Simulation summary

Pt2Sn3 [R-3c], (10-11) surface, 11.1 Å film
functional: r2SCAN+SOC
remark: doubtful
density of states within about 0.2 eV of the Fermi level: 0.510 states/eV per atom

MgLaSn [P6$_3$/mmc, No. 194]
functional: SG4
density of states within about 0.4 eV of the Fermi level: 0.358 states/eV per atom

Ge$_4$N$_4$SO [Cm, No. 8]
functional: AK13
remark: doubtful
hole mass (harmonic mean over directions): 2.097 m_e

ScPd6Ga2 [C2/m], (110) surface, 7.7 Å film
functional: PBEsol
work function: 4.67 eV